First-principles data

[PBEsol] RuNiCu2Al4 [Amm2], Zn substituting for Al (site 1 of 2), 1 in 16: density of states within about 0.4 eV of the Fermi level = 0.315 states/eV per atom
[rMS-RPBEl] orthorhombic LaAu [Pnma]: density of states within about 0.4 eV of the Fermi level = 0.826 states/eV per atom
[PBEsol] orthorhombic MnFe11Pt2Pd2 [Amm2]: density of states within about 0.4 eV of the Fermi level = 1.193 states/eV per atom, spin polarisation near the Fermi level = -28.16 %, largest spin moment on one atom = 3.226 μB
[AM05] CaCu2AlS4 [I-42m]: density of states within about 0.4 eV of the Fermi level = 0.366 states/eV per atom
[r2SCAN+rVV10] triclinic ordered In2.5Ga0.5N2As [P1]: density of states within about 0.4 eV of the Fermi level = 0.064 states/eV per atom
[vdW-DF-cx] BaCa3La2N4 [Pm]: density of states within about 0.4 eV of the Fermi level = 0.253 states/eV per atom
[PBEsol] Sr2In2Bi2As [C2/m]: density of states within about 0.4 eV of the Fermi level = 0.341 states/eV per atom
[LDA] rhombohedral Be17Zr2 [R-3m]: density of states within about 0.4 eV of the Fermi level = 0.162 states/eV per atom
[r2SCAN] orthorhombic ordered CaZn2Ga1.5Al0.5 [C222], Pb_Ga (5-fold site), 1 in 9: density of states within about 0.4 eV of the Fermi level = 0.300 states/eV per atom
[PBEsol] Zr3Nb4N7 [Cm], neutral Nb vacancy (site 1 of 4), 42-atom cell: density of states within about 0.4 eV of the Fermi level = 0.348 states/eV per atom
[r2SCAN] D03 Fe3Ga, Cu_Fe (next to 8 Fe), 1 in 24: density of states within about 0.4 eV of the Fermi level = 0.734 states/eV per atom, spin polarisation near the Fermi level = -55.27 %, net spin moment of the cell = 58.83 μB, largest spin moment on one atom = 2.737 μB
[PBEsol] orthorhombic ScGe [Cmcm]: density of states within about 0.4 eV of the Fermi level = 0.509 states/eV per atom